r²SCAN predicts that Sr2Pd10H (#35) has a magnetization M of 0.00 Bohr magnetons per atom.
r²SCAN predicts that the (001) surface plane of ZrFeIr (#74) has an E_ad of O using r²SCAN of -2.37 eV, an E_ad of N using r²SCAN of -1.83 eV and an E_ads(N) − E_ads(O) (r2SCAN) of 0.546 eV.
r²SCAN predicts that ZrGeSb (#129) has a B_0 of 105 GPa.
r2SCAN+rVV10 gives ilmenite-type ZnSnO3 (#148) a modulus of rigidity of 52 GPa and an E of 143 GPa.